Computed values

Formula, Space group, System, Theory, Remark, Result
clean Ge(001)-2×1, -, "reaction SbH3(g) → SbH2* + H* (dissociative adsorption) at the two atoms of one dimer (bare Ge and bare Ge), 2.56 nm² cell", rev-vdW-DF2//r2SCAN+rVV10, r2SCAN+rVV10 missed its lab check on barriers; a barrierless path may exist, "surface reaction barrier from the adsorbed reactant, E_act 0.62 eV; ETS relative to separated reactants -0.01 eV; reverse reaction barrier 1.58 eV"
bare In₀.₅Ga₀.₅As(110) surface, -, "recoil ejection of In from the surface, In sitting 0.71 Å below the top atom, 3-fold coordinated to substrate As, one run after a 6.059 eV kick straight out along the normal, lateral cell area 1.46 nm², 0 K", r2SCAN molecular dynamics, -, sphere-integrated magnetic moment on the In after 147.81 fs 0.01 μ_B; sphere-integrated magnetic moment on the In after 179.23 fs 0.00 μ_B; sphere-integrated magnetic moment on the In after 208.63 fs 0.02 μ_B; sphere-integrated magnetic moment on the In after 244.63 fs 0.11 μ_B
bare InN(101̄0), -, "reaction In(CH3)3(g) → In(CH3)2* + CH3* (dissociative adsorption; In(CH3)2 goes to the N atom and CH3 to the In atom) at two top atoms that face each other across a trough (bare In and bare N), 1.61 nm² supercell", r2SCAN+rVV10, not checked against measurements, "energy of adsorption before reaction, with negative values for bound states -2.04 eV; ΔE_rxn from the separated reactants to the product -2.23 eV"
anatase TiO2, I41/amd, "F on O's site next to Mg on Ti's site, charge 0, spin 1/2, about C2v symmetry, nucleus: O with 2 Ti at 2.07 Å and 1 Mg at 2.17 Å, with the most spin", hybrid DFT (HSE06), this charge is never the stable one, isotropic hyperfine parameter a for ¹⁷O -48.8 MHz; A_dip(¹⁷O) (A∥ = A_iso + 2A_dip) -131 MHz; e²qQ/h for ¹⁷O -14.8 MHz; EFG asymmetry parameter η 0.30; spin-up minus spin-down electron count in the atom's Voronoi cell 0.895 electrons; s-projected spin magnetization within the atom's PAW sphere 0.013 electrons
molybdenum (Mo), #229, "decohesion at a (100) layer of cadmium atoms substituting for molybdenum, cadmium sheet concentration 2.52/nm², equivalent to 1 in every 4 primitive planar cells, neutral supercell, split at an interlayer distance of 1.58 Å", r2SCAN+rVV10 on r2SCAN geometries, not checked against measurements; r2SCAN probably overstates the clean faces' magnetism, "change in unrelaxed cleavage energy per Cd atom with respect to the pristine crystal -3.02 eV; σ_max of the rigid traction–separation curve (estimated at the r²SCAN peak position) 38.5 GPa; relative change in peak traction compared with the pure crystal, estimated at the r2SCAN peak opening -13.6 %"
wurtzite GaN, P63mc, "Fe on Ga's site next to interstitial F, net spin 4 μB at charge 0 and 5 μB at charge -1", DD-r2SCAN, the same atoms are lower as another defect; such values missed their lab check, full width at half maximum of the emission band at 0 K for electron capture at charge 0 0.50 eV
perovskite superlattice with SrTiO₃ and SrZrO₃ layered parallel to the (110) plane, -, "m = 3, n = 1 alternating cation planes, zero-stress cell, space group P21, pseudocubic axes with a ≤ b, one domain, 0 K, fixed strain", r2SCAN+rVV10 with PBEsol's Born charges and ε∞, "this method missed its lab check; the cell is polar, so this may be a frozen ferroelectric's response; omits the quantum motion that keeps real SrTiO3 non-polar", "dielectric constant κ normal to the layers, averaged over the field range ±1 MV/cm 85.7; change in cross-plane polarization from 0 to 1 MV/cm 7.50 μC/cm²; stored energy density at an out-of-plane field of 1 MV/cm 3.73 J/cm³"
"(001) facet of monoclinic-phase HfO₂, fluorinated to 7.6 bridging F per nm²", -, "B atom (bonded to 3 F, and to O of the surface) of intact adsorbed BF3, coverage 0.95 × 10¹⁴ cm⁻²", r2SCAN on r2SCAN+rVV10 geometries, "one of several forms of this termination; the surface is metastable, as it has a lower form", "net Bader charge of the boron atom in the ground state 2.46 e; Bader charge on core-ionised B, counting the hole's positive charge 2.31 e; ΔN_Bader of the adsorbate (core-hole state minus ground state, overestimates charge transfer) 0.48"